Computed values

bare Ru(0001), surface Ru atom (bonded to H and 9 Ru, and to P of the adsorbate; 0.1 Å above the adsorbate-free surface's top heavy atom; one of 3 alike) beside reacted PH3 (split into P (on Ru) and 3 × H (on Ru)), coverage 0.99 per nm² by r²SCAN+rVV10 (remark: other products may be lower) => bond length d(Ru-H) 1.83 Å, shortest Ru–Ru bond length 2.61 Å, largest bonded Ru–Ru distance 2.84 Å, distance from surface Ru to the bonded P atom of the adsorbate 2.28 Å
clean RuAl(110) surface, surface Ru atom (bonded to H, 6 Al and 4 Ru, and to C of the adsorbate; 0.2 Å above the adsorbate-free surface's top heavy atom; one of 2 alike) beside reacted CoCp2 (split into C10H8Co (on Ru) and 2 × H (on Ru)), adsorbate coverage of 1.00 per nm² by r²SCAN+rVV10 (remark: other products may be lower) => bond length d(Ru-H) 1.82 Å, minimum bond distance r_min(Ru–Al) 2.60 Å, length of the longest ruthenium–aluminum bond 2.75 Å, shortest Ru–Ru bond length 2.96 Å, largest bonded Ru–Ru distance 3.10 Å, distance from surface Ru to the bonded C atom of the adsorbate 2.09 Å